Computed values

cesium chromate in Pnma, #62 by HSE06+D3 => computed min. direct gap 4.82 eV
CsBi3Se5 in Pnma, #62, at the r2SCAN+rVV10 geometry by G0W0 from r2SCAN, plus r2SCAN's shift by spin-orbit coupling => computed min. direct gap 1.21 eV